Simulation summary

We ran r²SCAN on NbIr4Zn3 (space group P4/mmm) and found that its DOS(E_F) (with SOC) is 0.21 per eV per atom and its cohesive energy with SOC is 4.95 eV atom⁻¹.

When Ga5Ir2Sr5 (space group C2/m) is calculated with r²SCAN, the heat of formation is -0.4 eV atom⁻¹.

We ran r²SCAN on CuNi2Ti3 (space group Cmmm) and found that its DOS(E_F) is 1.03 per eV per atom.

When Cs2O8PbS2 (space group R-3m) is calculated with r2SCAN shifted to the HSE06 gap, the long-wavelength refractive index is 1.72, the electronic contribution to the dielectric constant is 2.96, the index of refraction at 589 nm is 1.74, the long-wavelength Δn is 0.003, the birefringence at a wavelength of 589 nm is 0.004 and the Abbe value is 53.

When CuGe2Mg2 (space group C2/m) is calculated with r²SCAN, the Cu 3d orbital occupancy per atom is 9.7, the mean energy of the filled copper 3d states measured from the Fermi level is -3.80 eV, the Ge 4s orbital occupancy per atom is 1.6, the mean energy of the filled germanium 4s states measured from the Fermi level is -8.93 eV, the Ge 4p orbital occupancy per atom is 3.8 and the mean energy of the filled germanium 4p states measured from the Fermi level is -3.35 eV.

When F6HoNaRb2 (space group Fm-3m) is calculated with r2SCAN shifted to the HSE06 gap, the photon energy at which the direct absorption coefficient reaches 10 μm⁻¹ is 9.85 eV, the direct optical absorption coefficient α at λ = 589 nm is 0.00 per μm and the limiting efficiency of a 0.5-micrometre-thick solar cell based on the direct absorption spectrum is 0.0 %.

When Co5FeNi12 (space group Cmmm) is calculated with r²SCAN, the partial DOS of Fe 3d states at E_F per eV and Fe atom is 0.44, the partial DOS of Co 3d states at E_F per eV and Co atom is 0.86 and the partial DOS of Ni 3d states at E_F per eV and Ni atom is 0.65.

We ran r²SCAN on HoKMo2O8 (space group Pbcn) and found that its electron effective mass m_e* along the c direction is 2.5 m₀, its effective electron mass in the a direction is 3.4 m₀ and its electron effective mass m_e* along the b direction is 19 m₀.

When C16H10ClN3O2Zn (space group P21/m) is calculated with r2SCAN+SOC, the VB spin splitting is 0.00 meV, the α (VB spin splitting) is 0.00 eV Å, the spin splitting Δ_CB is 0.00 meV and the spin-splitting coefficient α_CB is 0.00 eV Å.

We ran r²SCAN on NiPt6Zn (space group P4/mmm) and found that its mean net atomic charge of Ni from Bader analysis is 0.57 e, its mean net atomic charge of Pt from Bader analysis is -0.23 e and its mean net atomic charge of Zn from Bader analysis is 0.81 e.

We ran r²SCAN on HfPd9Y2 (space group P4/mmm) and found that its Y 4d orbital occupancy per atom is 2.0, its mean energy of the filled yttrium 4d states measured from the Fermi level is -2.82 eV, its Hf 5d orbital occupancy per atom is 2.7, its mean energy of the filled hafnium 5d states measured from the Fermi level is -3.22 eV, its Pd 4d orbital occupancy per atom is 9.3 and its mean energy of the filled palladium 4d states measured from the Fermi level is -2.82 eV.

When Cr(C3H6O)2(SCN)2 (space group P-1) is calculated with r2SCAN+rVV10, the maximum sphere-projected spin moment is 2.91 μB.

When GaIn3La12 (space group P4/mmm) is calculated with r²SCAN, the d ln μ/d ln V of the magnetic moment μ is 14.7 and the inverse volume compressibility is 36.5 GPa.

We ran r²SCAN on Ti3AuC (space group Pm-3m) and found that its optical absorption per unit volume of a small spherical particle in water between 400 and 700 nm is 12 μm²/μm³ and its optical absorption per unit volume of a small spherical particle in water between 700 and 1350 nm is 3.8 μm²/μm³.

We ran r²SCAN on CoLa4Zn2 (space group P2_1/m) and found that its nearest-neighbour bond length d(La–Co) is 2.30 Å, its nearest-neighbour bond length d(Co–Zn) is 2.54 Å and its nearest-neighbour bond length d(La–Zn) is 3.03 Å.

We ran r²SCAN on Au4TiZr3 (space group P4mm) and found that its DOS(E_F) is 0.52 per eV per atom.